Sb2Se2Te [R-3m], substitutional Fe impurity at the Sb site, 1 of 14 replaced by LDA → cell spin magnetic moment 4.994 μB, maximum site-projected spin moment 3.256 μB
MgHgZn2Se4 [Cm] by PBEsol → incompressibility 55 GPa
hexagonal elpasolite Cs2NaGaF6, substitutional Rb impurity at the Cs site (19-fold site), 1 of 8 replaced by PBEsol → calculated max. energy gap near E_F 6.191 eV, calculated ε(lowest unoccupied) − ε(highest occupied) 6.191 eV
ScTaAl4 [F-43m], neutral vacant Ta site, supercell size: 24 atoms, reference: pure elements by r2SCAN → formation energy 1.72 eV
Li4LaSb3O8 [I4mm] by SevenNet-0 (machine-learned potential) (remark: doubtful: the cell and its end members may not have kept one structure) → mixing energy relative to LiLaO2 and LiSbO2 in the P4/nmm structure 22.47 meV per atom
Ca2TiRh4As3 [P-4m2], neutral interstitial Rh, supercell size: 30 atoms by HSE06 → density of states N(E) averaged over approximately E_F ± 0.4 eV 0.360 states/eV per atom
Al4PAs3 [Pmn2_1], substitutional Zn impurity at the Al site (site 3 of 4), 1 of 16 replaced by SevenNet-0 (machine-learned potential) → substitutional energy 0.58 eV
LiScI4 [C2/m], 2D slab, 4 ML by LDA (VWN) → calculated band gap 1.46 eV
Cu2SnCl6, neutral vacant Cu site in a sheet, supercell size: 36 atoms by LDA (remark: doubtful) → E_vac − E_F 6.57 eV
Pb3Sn2S4Se [I4mm] by HSE06 → calculated band gap 0.24 eV
TaCrMo4C4 [P2/m] by HSE12 → calculated band gap 0.00 eV
Cu2Al3 [Fmmm] by OFR2 → density of states N(E) averaged over approximately E_F ± 0.4 eV 0.338 states/eV per atom